First-principles data

* Ca3Ga2 (C2/c): DFT-r2SCAN shortest Ga–Ga distance 2.53 angstrom, Ca–Ga nearest-neighbor distance 3.09 angstrom
* monoclinic intermetallic Pd₃AgAu (C2/m, No. 12): DFT-r2SCAN total spin magnetic moment with spin-orbit coupling 0.00 μB per formula unit
* rhombohedral lanthanum iridium selenide (LaIr₄Se₈) (R3̄m, No. 166): DFT-r2SCAN volume-normalized absorption cross section of a small nanosphere in water (400–700 nm) 8.2 μm²/μm³, volume-normalized absorption cross section of a small nanosphere in water (700–1350 nm) 1.2 μm²/μm³
* tetragonal intermetallic Fe₃Rh₂ (I4/mmm, No. 139): DFT-r2SCAN interband contribution to ε_2 at 0.5 eV 22, interband contribution to ε_2 at 0.75 eV 31, interband contribution to ε_2 at 1 eV 20, interband contribution to ε_2 at 1.25 eV 21, interband contribution to ε_2 at 1.5 eV 25, interband contribution to ε_2 at 2 eV 25
* tetragonal strontium copper aluminum germanide (Sr₂Cu₃AlGe₄) (P4̄m2, No. 115): DFT-r2SCAN formation energy per atom -0.4 eV per atom
* Mg2ScTaO6 (R3): r2SCAN + spin-orbit coupling valence-band spin splitting 42 meV, energy separation of the spin-split conduction bands 120 meV
* tetragonal manganese molybdenum oxide (Mn₂MoO₆) (P4₂/mnm, No. 136): r2SCAN+U G 73.8 GPa, E 196 GPa, Poisson ratio (ν) 0.33, calculated density 5.39 g/cc, incompressibility K 175 GPa, universal anisotropy 0.91
* orthorhombic lanthanum plutonium nitride (La₂PuN₄) (Pbam, No. 55): DFT-r2SCAN formation energy per atom -1.4 eV per atom
* cubic barium zinc scandium oxide (Ba₃Zn₅Sc₂O₁₁) (F4̄3m, No. 216): DFT-r2SCAN G 51.1 GPa, E 133 GPa, Poisson ratio (ν) 0.31, calculated density 5.72 g/cc, incompressibility K 114 GPa, universal anisotropy 0.32
* tetragonal intermetallic Ca₂MgRh₂ (P4/mbm, No. 127): DFT-r2SCAN intensity reflection coefficient at 450 nm 52 %, intensity reflection coefficient at 550 nm 52 %, intensity reflection coefficient at 633 nm 52 %, intensity reflection coefficient at 650 nm 51 %
* tetragonal K₂ZnGeS₄ (I4̄, No. 82): r2SCAN+rVV10 m_e* in the ab plane 0.46 m₀, electron effective mass along c 0.54 m₀
* BaV2O4(SeO3)2·H2O (P21/c): DFT-HSE06 theoretical min. direct gap 2.69 eV, theoretical band-gap energy (incl. SOC) 2.62 eV
* tetragonal intermetallic Nb₃Au₂ (I4/mmm, No. 139): DFT-r2SCAN theoretical band-gap energy (incl. SOC) 0.00 eV
* tetragonal ytterbium osmium phosphide (YbOs₂P₂) (I4/mmm, No. 139): DFT-r2SCAN average volume per atom 16 Å^3/atom
* VCr3 (Immm): DFT-r2SCAN average volume per atom 13 Å^3/atom
* monoclinic cerium protactinium uranium nitride (Ce₂PaUN₄) (P2/m, No. 10): DFT-r2SCAN magnetization M 0.0 μB/atom